Simulation summary

hybrid DFT (HSE06) run on BaMnTeO₆ (space group P312, trigonal) finished: phonon mean free path at which the normalized cumulative κL reaches 0.5 (BTE with HSE06, T = 300 K) = 24.5 nm, fractional four-phonon scattering rate Γ4/Γ_tot of heat-carrying phonons at 300 K from the HSE06 Boltzmann transport equation (BTE) = 5.7 %
hybrid DFT (HSE06) run on Cd(VO)2(PO4)2 (space group Fdd2) finished: phonon mean free path at which the normalized cumulative κL reaches 0.5 (BTE with HSE06, T = 300 K) = 1.4 nm, fractional four-phonon scattering rate Γ4/Γ_tot of heat-carrying phonons at 300 K from the HSE06 Boltzmann transport equation (BTE) = 20.8 %, bulk-normalised phonon thermal conductivity κph/κph,bulk at grain size d = 50 nm and T = 300 K (HSE06) = 93.3 %
hybrid DFT (HSE06) run on alpha-europium(II) metaborate finished: phonon mean free path at which the normalized cumulative κL reaches 0.5 (BTE with HSE06, T = 300 K) = 7.0 nm, fractional four-phonon scattering rate Γ4/Γ_tot of heat-carrying phonons at 300 K from the HSE06 Boltzmann transport equation (BTE) = 20.0 %
hybrid DFT (HSE06) run on nickel tungsten oxide (space group P2/c, monoclinic) finished: phonon mean free path at which the normalized cumulative κL reaches 0.5 (BTE with HSE06, T = 300 K) = 30.4 nm, fractional four-phonon scattering rate Γ4/Γ_tot of heat-carrying phonons at 300 K from the HSE06 Boltzmann transport equation (BTE) = 3.8 %, κL enhancement of the isotopically pure crystal over natural abundance at 300 K in HSE06 = 0.8 %
hybrid DFT (HSE06) run on tetragonal cupric chromite (space group I4₁/amd, tetragonal) finished: phonon mean free path at which the normalized cumulative κL reaches 0.5 (BTE with HSE06, T = 300 K) = 17.6 nm, fractional four-phonon scattering rate Γ4/Γ_tot of heat-carrying phonons at 300 K from the HSE06 Boltzmann transport equation (BTE) = 7.0 %
hybrid DFT (HSE06) run on CuCdF₄ (space group I4/mcm, tetragonal) finished: phonon mean free path at which the normalized cumulative κL reaches 0.5 (BTE with HSE06, T = 300 K) = 11.4 nm, fractional four-phonon scattering rate Γ4/Γ_tot of heat-carrying phonons at 300 K from the HSE06 Boltzmann transport equation (BTE) = 12.8 %
hybrid DFT (HSE06) run on CuNi₂SeO₆ (space group P1, triclinic) finished: phonon mean free path at which the normalized cumulative κL reaches 0.5 (BTE with HSE06, T = 300 K) = 39.5 nm, fractional four-phonon scattering rate Γ4/Γ_tot of heat-carrying phonons at 300 K from the HSE06 Boltzmann transport equation (BTE) = 6.0 %
hybrid DFT (HSE06) run on FeAlTeO₆ (space group P3̄1c, trigonal) finished: phonon mean free path at which the normalized cumulative κL reaches 0.5 (BTE with HSE06, T = 300 K) = 39.4 nm, fractional four-phonon scattering rate Γ4/Γ_tot of heat-carrying phonons at 300 K from the HSE06 Boltzmann transport equation (BTE) = 3.6 %
hybrid DFT (HSE06) run on Zn2Mn2Nb2O9 (space group P-3c1) finished: phonon mean free path at which the normalized cumulative κL reaches 0.5 (BTE with HSE06, T = 300 K) = 9.1 nm, fractional four-phonon scattering rate Γ4/Γ_tot of heat-carrying phonons at 300 K from the HSE06 Boltzmann transport equation (BTE) = 21.3 %, bulk-normalised phonon thermal conductivity κph/κph,bulk at grain size d = 50 nm and T = 300 K (HSE06) = 84 %
hybrid DFT (HSE06) run on BaGe₆N₈ (space group Imm2, orthorhombic) finished: phonon mean free path at which the normalized cumulative κL reaches 0.5 (BTE with HSE06, T = 300 K) = 28.5 nm, isotropic average of κl at 300 K in the absence of isotopic disorder (HSE06 Boltzmann transport calculation) = 10.31 W/mK, fractional four-phonon scattering rate Γ4/Γ_tot of heat-carrying phonons at 300 K from the HSE06 Boltzmann transport equation (BTE) = 7.6 %
hybrid DFT (HSE06) run on γ-dinickel orthosilicate finished: phonon mean free path at which the normalized cumulative κL reaches 0.5 (BTE with HSE06, T = 300 K) = 115.9 nm, fractional four-phonon scattering rate Γ4/Γ_tot of heat-carrying phonons at 300 K from the HSE06 Boltzmann transport equation (BTE) = 3.5 %
hybrid DFT (HSE06) run on NaCuZrSe₃ (space group Pnma, orthorhombic) finished: phonon mean free path at which the normalized cumulative κL reaches 0.5 (BTE with HSE06, T = 300 K) = 14.3 nm, isotropic average of κl at 300 K in the absence of isotopic disorder (HSE06 Boltzmann transport calculation) = 1.31 W/mK, fractional four-phonon scattering rate Γ4/Γ_tot of heat-carrying phonons at 300 K from the HSE06 Boltzmann transport equation (BTE) = 17.1 %, κL enhancement of the isotopically pure crystal over natural abundance at 300 K in HSE06 = 0.49 %
hybrid DFT (HSE06) run on ScInTe₂ (space group R3̄m, rhombohedral) finished: phonon mean free path at which the normalized cumulative κL reaches 0.5 (BTE with HSE06, T = 300 K) = 6.7 nm, relative weight of four-phonon processes in the scattering of heat-conducting phonons at 300 K with the HSE06 hybrid functional = 21.51 %
hybrid DFT (HSE06) run on Mn₄Ta₂O₉ (space group P3̄c1, trigonal) finished: phonon mean free path at which the normalized cumulative κL reaches 0.5 (BTE with HSE06, T = 300 K) = 28.7 nm, fractional four-phonon scattering rate Γ4/Γ_tot of heat-carrying phonons at 300 K from the HSE06 Boltzmann transport equation (BTE) = 10.6 %
hybrid DFT (HSE06) run on lanthanum magnesium borate (space group P2₁/c, monoclinic) finished: phonon mean free path at which the normalized cumulative κL reaches 0.5 (BTE with HSE06, T = 300 K) = 34.7 nm, fractional four-phonon scattering rate Γ4/Γ_tot of heat-carrying phonons at 300 K from the HSE06 Boltzmann transport equation (BTE) = 5.1 %
hybrid DFT (HSE06) run on chromium(IV) oxide (space group Pnma, orthorhombic) finished: phonon mean free path at which the normalized cumulative κL reaches 0.5 (BTE with HSE06, T = 300 K) = 52.4 nm, fractional four-phonon scattering rate Γ4/Γ_tot of heat-carrying phonons at 300 K from the HSE06 Boltzmann transport equation (BTE) = 2.6 %